Calculated properties

Crystal & Case & Theory & Remark & ¹⁷O quadrupolar coupling constant C_Q [MHz] \\
\hline
amorphous In-Ga-Zn oxide (In:Ga:Zn = 5:1:3) & O atom (bonded to 3 In and 1 Zn; 3.53 Å from the defect) at an O vacancy (charge +2; the missing O was bonded to 2 In and 1 Zn; nearest metals Zn at 2.2 Å, In at 2.3 Å, In at 2.7 Å, Zn at 3.2 Å and In at 3.3 Å) & LAK on r2SCAN geometries & such values missed their lab check; a learned potential made the glass & -1.11 \\
In$_2$O$_3$ with an amorphous structure & O atom (bonded to 4 In; 2.78 Å from the defect) (the higher in coupling of 2 such) at interstitial H (charge -1; as H on metal; nearest metals In at 1.8 Å, In at 2.3 Å, In at 2.5 Å, In at 2.5 Å and In at 3.2 Å) & HSE06 on r2SCAN geometries & such values missed their lab check; a learned potential made the glass; usually not the lowest form at this charge & 4.39 \\
amorphous mixed oxide of indium, gallium and zinc in the atomic proportions 2:1:2 & O atom (bonded to 1 In, 1 Ga and 1 Zn; 3.10 Å from the defect) at an O vacancy (charge 0; the missing O was bonded to 1 In, 1 Ga and 2 Zn; nearest metals Zn at 1.5 Å, Ga at 1.7 Å, In at 1.9 Å, Zn at 2.6 Å and Zn at 3.6 Å) & LAK on r2SCAN geometries & such values missed their lab check; a learned potential made the glass & 3.52 \\
amorphous In-Zn oxide (In:Zn = 1:3) & O atom (bonded to 1 In and 3 Zn; 3.03 Å from the defect) at an O vacancy (charge 0; the missing O was bonded to 2 In and 2 Zn; nearest metals Zn at 1.6 Å, Zn at 1.8 Å, In at 1.9 Å, In at 2.8 Å and Zn at 2.9 Å) & HSE06 on r2SCAN geometries & such values missed their lab check; a learned potential made the glass & -2.88 \\